| Compound | Space group | Method | √⟨u²⟩ per Cartesian component for Li at 0 K [Å] | √⟨u²⟩ per Cartesian component for Sr at 0 K [Å] | √⟨u²⟩ per Cartesian component for Sb at 0 K [Å] |
|---|---|---|---|---|---|
| LiSrSb | Pnma | r2SCAN+rVV10 | 0.095 | 0.045 | 0.040 |